Calculated properties

double perovskite Cs₂AgInF₆ by r²SCAN+rVV10 => calculated direct gap Eg,dir 2.558 eV
trigonal Pb₂HgSeTe₂ [P3m1, #156] by PBE => calculated direct gap Eg,dir 0.699 eV
InGa3TeSe3 [P3m1], at 3 GPa by HSE06+D3(BJ) => calculated direct gap Eg,dir 0.589 eV
Hf₃TiSSe₇, two-dimensional (2D) nanosheet, +2% in-plane biaxial strain by PBEsol => calculated direct gap Eg,dir 0.260 eV